Calculated properties

* Fe6Ga4Si3Ge5 (Amm2, no. 38): LDA (remark: doubtful: it includes the strain energy of another functional's geometry) mixing energy relative to Fe3Ga2Si4 and Fe3Ga2Ge4 in the Cmcm structure -20.60 meV/atom